With DFT-PBEsol, we obtain for Zn solute at the Σ13 (431)/[-111] symmetrical tilt grain boundary of bcc Mo (1 solute atom per 1.01 nm²) (remark: the same calculation in r2SCAN missed its lab check) an E_seg at the most favorable segregation site, relative to a substitutional site in bulk Mo (negative if bound) of -0.38 eV.